DFT results

[LDA] monoclinic Zr2GeSi3N8 [C2/m, #12]: ΔE_f = -1.27 eV/atom
[r2SCAN] tetragonal ReW2MoO12 (rhenium tungsten molybdenum oxide) [P4mm, #99] (remark: doubtful: it includes the strain energy of another functional's geometry): ΔE_f = -2.06 eV/atom
[PBE] ZrTi2N3 [I4/mmm]: ΔE_f = -1.69 eV/atom
[rVV10] BiSbSe2Te [R3m], sheet, 1 layer: ΔE_f = -0.15 eV/atom
[PET-OMat-S (machine-learned potential)] tetragonal intermetallic TaNiAl2 [I-4m2, #119]: ΔE_f = -0.22 eV/atom
[PBE] monoclinic Mn2AlSb (manganese aluminum antimonide) [P21, #4]: ΔE_f = -0.01 eV/atom
[PET-OMAD-S+D3(BJ) (machine-learned potential)] tetragonal ordered CdSe0.8Te0.2 [I-4m2, #119]: ΔE_f = -0.43 eV/atom
[PBE] HfZrTi2Mo2N6 [Pm]: ΔE_f = -1.21 eV/atom
[PBEsol] monoclinic CuAg2TeS3I [Cm, #8]: ΔE_f = -0.12 eV/atom
[PBE] YSc5N6 [P2/m]: ΔE_f = -1.85 eV/atom
[rev-vdW-DF2] CdZnAsPS6 [P1] (remark: doubtful: it includes the strain energy of another functional's geometry): ΔE_f = -0.40 eV/atom
[LDA] orthorhombic TiMoGe2Si2 [F222, #22] (remark: doubtful: it includes the strain energy of another functional's geometry): ΔE_f = -0.44 eV/atom
[RPBE] monoclinic HfSnS2Se2 [Pm, #6] (remark: doubtful: it includes the strain energy of another functional's geometry): ΔE_f = -0.76 eV/atom
[LDA] monoclinic intermetallic Pt2Co2Ga3Al3 [Pm, #6]: ΔE_f = -0.62 eV/atom
[PET-OMat-S (machine-learned potential)] trigonal ordered MnS0.5Se0.5 [P3m1, #156] (remark: not the ground state): ΔE_f = -0.44 eV/atom
[PW91] Mg3AsP [Cmme]: ΔE_f = -0.52 eV/atom
[PBE] cubic AlN [F-43m, #216]: ΔE_f = -1.37 eV/atom [lab value: AlN (P63mc): formation enthalpy -318 kJ/mol (298.15 K)]
[PBE] orthorhombic intermetallic RhCo4 [Immm, #71] (remark: doubtful: it includes the strain energy of another functional's geometry): ΔE_f = 0.07 eV/atom
[PBE+D3] monoclinic Bi2Sb4Se6Te3 [C2/m, #12], atomically thin sheet, number of layers: 1 (remark: doubtful: it includes the strain energy of another functional's geometry): ΔE_f = -0.14 eV/atom
[PBEsol] orthorhombic Nb2CN [Imm2, #44] (remark: doubtful: it includes the strain energy of another functional's geometry): ΔE_f = -0.94 eV/atom
[r2SCAN] monoclinic TiSn3S4TeSe3 [Cm, #8]: ΔE_f = -0.61 eV/atom
[PBE] monoclinic Ca2Be4As3P [Cm, #8]: ΔE_f = -0.65 eV/atom
[PBE] monoclinic Nb6C5 [C2/m, #12]: ΔE_f = -0.68 eV/atom
[PBE] rhombohedral LaScAlGaO6 [R3, #146] (remark: doubtful: it includes the strain energy of another functional's geometry): ΔE_f = -2.86 eV/atom